Calculated properties

* Cd1 In1 P1 S1 (space group No. 160): Boltzmann equation in r²SCAN share of the lattice thermal conductivity that is tunnelling between modes at 300 K by the Boltzmann equation in r2SCAN 0.34 %, ratio of the best direction's lattice thermal conductivity to the worst's at 300 K by the Boltzmann equation in r2SCAN 1.07, lattice thermal conductivity in its worst direction at 300 K by the Boltzmann equation in r2SCAN 17.74 W/(m K), mean width of the phonons, as a share of their frequency, at 300 K by the Boltzmann equation in r2SCAN 0.63 %, mean lattice thermal conductivity in r2SCAN at 300 K 18.52 W/(m K)
* As1 Ga1 S1 Zn1 (space group No. 160): strained cells' stresses (r²SCAN) longitudinal modulus, as AMSET was given it 130 GPa
* Ba3Hf2O7 (space group I4/mmm), temperature: 300: Boltzmann equation in the hybrid HSE06 mean lattice thermal conductivity at 300 K by the Boltzmann equation in HSE06 3.52 W/(m K), lattice thermal conductivity in its worst direction at 300 K by the Boltzmann equation in HSE06 2.22 W/(m K), ratio of the best direction's lattice thermal conductivity to the worst's at 300 K by the Boltzmann equation in HSE06 1.87, mean width of the phonons, as a share of their frequency, at 300 K by the Boltzmann equation in HSE06 3.28 %, share of the lattice thermal conductivity that is tunnelling between modes at 300 K by the Boltzmann equation in HSE06 11.30 %
* scheelite-type barium tungstate (space group No. 88): r²SCAN+U volume 16.8 Å³/atom
* N3 Sc2 Zr1 (space group No. 71): r²SCAN formation energy -2.15 eV/atom
* In4Se (space group I4/m), (310) surface: r²SCAN+rVV10 surface energy 0.31 J/m2
* Ba2Zn3F10 (space group C2/m), (11-1) surface: r²SCAN+rVV10 surface energy 0.76 J/m2
* Cu2 Ge1 Hg1 S2 Se2 (space group No. 5): HSE06 calculated band gap 0.82 eV
* Na$_{2}$ZnSiO$_{4}$ (sodium zinc orthosilicate) (space group No. 7): HSE06 calculated least direct gap 5.31 eV
* Ga1 Na3 S3 (space group No. 14): r²SCAN electronic permittivity by r2SCAN 3.67
* Cd2 Mg1 Te3 (space group No. 9), gap: G0W0: r²SCAN with the gap of G0W0 from r²SCAN, with independent particles highest principal long-wave refractive index 2.45, energy of the single oscillator that stands for its dispersion 5.3 eV
* In3 Mg1 Sc4 (space group No. 139): r²SCAN formation energy -0.45 eV/atom
* As1 Bi1 S3 (space group No. 62): HSE06+D3 formation energy -0.25 eV/atom
* Al1 B1 Cu2 S4 (space group No. 82): HSEsol, of the electrons alone, at long wavelengths birefringence 0.031, refractive index 2.487
* Fe15 O16 (space group No. 1): r²SCAN+U, with HSE06's ε∞ static dielectric constant 17.4
* Cu4 Dy1 Zn2 (space group No. 139): linear response in r²SCAN electron-phonon coupling λ in r2SCAN 0.41